Computed values

With PET-OMAD-S (machine-learned potential), we obtain for InGaAsBi [Pmm2] a lowest q = 0 optical phonon frequency ν_opt (minus sign if imaginary) of 37.96 cm^-1.
Calculations on Ga4SbP3As2 [Cm] with GFN1-xTB (tight binding) yield a lowest q = 0 optical phonon frequency ν_opt (minus sign if imaginary) of 29.40 cm^-1.
Calculations on ZrMo3Fe3Si6 [Cmm2] with PET-OMat-S (machine-learned potential) (remark: not the ground state) yield a lowest q = 0 optical phonon frequency ν_opt (minus sign if imaginary) of 94.43 cm^-1.
Calculations on In2GaP3 [Imm2] (-0.8% uniaxial strain along [001]) with r2SCAN meta-GGA yield a lowest q = 0 optical phonon frequency ν_opt (minus sign if imaginary) of 71.32 cm^-1.
With DFT (PBE), we obtain for Li3LaPSb [P3m1] (on the lattice of Li3LaPAs) a lowest q = 0 optical phonon frequency ν_opt (minus sign if imaginary) of 103.9 cm^-1.
Calculations on KBaSnNbO6 [F-43m] with DFT (PBEsol) yield a lowest q = 0 optical phonon frequency ν_opt (minus sign if imaginary) of 118.4 cm^-1, a direction-averaged optical dielectric constant of 4.865, a polarization-averaged long-wavelength refractive index of 2.206 and a birefringence (ne − no) of 0.000.
With MACE-MPA-0 (machine-learned potential), we obtain for VMoTe2 [P-3m1] a lowest q = 0 optical phonon frequency ν_opt (minus sign if imaginary) of -83.84 cm^-1.
Calculations on GeSSe [P3m1] with PET-MAD-S 1.6+D3(BJ) (machine-learned potential) yield a lowest q = 0 optical phonon frequency ν_opt (minus sign if imaginary) of 25.29 cm^-1.